Compound & Method & Average segregation energy per defect [eV] & Specific grain-boundary energy [J/m2] \\
\hline
S-doped Cu Σ17(530) grain boundary (spacious substitutional site) & r²SCAN (on a learned potential's structure, coarse mesh) & -0.819 & 0.586 \\